Computed values

With ωB97M-V/SMD//B3LYP-D4 with no outer waters, we obtain for aqueous [WO2(C2H4NO2)(OH)(H2O)] (distorted octahedral, singlet, ligand bound by 1 amine N and 1 carboxyl O; ligand, in any protonation state: glycinate) a Wiberg bond index between W and the carboxyl O of the ligand of 0.53, a W–N(amine) Wiberg bond index of 0.29, a lowest Wiberg bond index (WBI) among the tungsten–oxo bonds of 1.64, a largest Wiberg index of the W–oxido bonds of 1.71, a W–OH Wiberg bond index of 0.82 and a Wiberg bond order between W and coordinated water of 0.20.